PBEsol+DMFT at 600 K with a fixed double counting predicts that FeCuAl [P4/nmm, tetragonal] has a relative DMFT spectral weight of the magnetic ions at the poorer gap edge (taken as 0 for no gap or a gap set by a wide band) of 0.00 %.